Computed values

- AgPtMnGe in F-43m: SCAN magnetic moment 1.09 μB per atom
- VMnS2Se2 in P-6m2: PBE+D3(BJ) (remark: not the ground state) magnetic moment 0.32 μB per atom
- CeCuBi in F-43m: r2SCAN meta-GGA magnetic moment 0.35 μB per atom
- CsCl-type CoTi, -2.25% axial strain along [111] at fixed cross-section: AM05 magnetic moment 0.15 μB per atom
- RuFe2Ni in P4/mmm: SCAN magnetic moment 1.76 μB per atom
- MnCoS in P-43m: DFT (PBE) magnetic moment 1.17 μB per atom
- Ba2Mn2Sb3Bi in I4mm, +1.5% equibiaxial strain in (001): DFT (PBE) magnetic moment 0.00 μB per atom
- V2SrBaO6 in P-6m2, keeping the BaSrMn2O6 lattice: DFT (PBE) magnetic moment 0.08 μB per atom
- CoBr2, nanosheet, uniaxial Δa/a0 = +2.4% at fixed transverse dimensions, with a the shortest lattice vector: revPBE magnetic moment 1.00 μB per atom
- CrMgO3 in Pm-3m: r2SCAN meta-GGA magnetic moment 0.40 μB per atom
- Co2Na3O4 in Cmcm: PBE+U magnetic moment 0.33 μB per atom
- TiYO3 in Pm-3m, keeping the YAlO3 lattice: PBEsol+U magnetic moment 0.00 μB per atom; vs experiment: unstrained TiYO3 (phase not stated): saturation moment per atom 0.168 μB (single crystal, 4.2 K)